DFT results

Within PBEsol, MnCo2NiB4 in Pm is found to have an average distance from the Mn site to its 7 nearest neighbors of 2.112 Å.